Computed values

Task: estimate the PBEsol on HSE06 geometries result for P(N)–P(N) in α-gallium nitride (charge +1, spin 1/2, about Cs symmetry, nucleus: Ga with 3 N at 1.92 Å and 1 P at 2.29 Å, 2.29 Å from the atom with the most spin, mean of 2 alike) (remark: this charge is never the stable one).
Answer: quadrupole coupling eQVzz/h of ⁶⁹Ga 22.8 MHz and net spin on the atom (in its Voronoi cell) 0.050 electrons